Simulation summary

## monoclinic hafnium(IV) oxide in P21/c, #14, Pb replacing Hf, charge +1, spin 1/2, about C1 symmetry, nucleus: O with 2 Hf at 2.14 to 2.17 Å and 1 Pb at 2.35 Å, with the most spin
HSE06 results
¹⁷O isotropic hyperfine coupling constant: -43.8 MHz
axial component of the ¹⁷O hyperfine tensor, (A∥ − A_iso)/2: -118 MHz
¹⁷O quadrupolar coupling constant CQ: -13.6 MHz
asymmetry of the EFG tensor: 0.15
integrated spin magnetization in the atom's Voronoi volume: 0.801 electrons
s-projected spin magnetization within the atom's PAW sphere: 0.011 electrons

## alpha-Al2O3 in R-3c, Be on Al's site, charge +2, spin 3/2, about C3 symmetry, nucleus: O with 3 Al at 1.89 to 2.00 Å, with the most spin, mean of 3 alike
r²SCAN on HSE06 geometries results
remark: in a test radical the isotropic part was over 25% off the all-electron value
¹⁷O isotropic hyperfine coupling constant: -30.5 MHz
axial component of the ¹⁷O hyperfine tensor, (A∥ − A_iso)/2: -35.2 MHz